Within r2SCAN, ZnHPO4·H2O in P-1 is found to have a r2SCAN band gap without spin-orbit coupling of 5.00 eV. Ni5Zn4Ga in P4/mmm was studied in r2SCAN, where its resistivity–mean free path product along the worst axis equals 12.2 ×10⁻¹⁶ Ω m². EuO in Fm-3m was studied in r2SCAN, where its free-carrier plasma energy without interband screening equals 1.28 eV, its lowest volume plasmon energy E_p equals 13.31 eV, its α_s (opaque sample) equals 68 %, its visible transmittance T_vis at a film thickness of 10 nm equals 65 % and its mean imaginary part of the interband dielectric function from 800 to 2500 nm equals 11. Within r²SCAN+U, Ba3Fe2IrO9 in P-3m1 is found to have a largest sphere-integrated spin magnetic moment of 3.83 μB. Cu2AgAu2Al2 in C2/m was studied in r2SCAN, where its density of states at the Fermi energy including spin-orbit interaction equals 0.25 per eV per atom. Within r2SCAN, TiNb4B6 in Cmmm is found to have an average Bader volume per Ti atom of 8.5 Å3, an average Bader volume per Nb atom of 13.0 Å3 and an average Bader volume per B atom of 9.5 Å3. Within r2SCAN, Mg2Pd9Sn in P4/mmm is found to have a plasma frequency ω_p of 4.00 eV, a root mean square (RMS) electron velocity on the Fermi surface of 3.26 ×10⁵ m/s, a figure of merit ρ_0λ of 12.3 ×10⁻¹⁶ Ω m², a min. plasma freq. of 3.52 eV, a maximum Drude plasma frequency of 4.21 eV and a ρλ along the most favorable axis of 11.9 ×10⁻¹⁶ Ω m². SrIrZnGa in R3m was studied in r2SCAN, where its atomic volume equals 22 Å3/atom.